Mg-substituted Σ5 (310)[001] STGB (Ni site) of CsCl-type NiAl, solute coverage 1.29 atoms/nm²
functional: r2SCAN
remark: not checked against measurements
segregation energy from the same sort of site in bulk NiAl (negative if bound) at the most stable site: -1.13 eV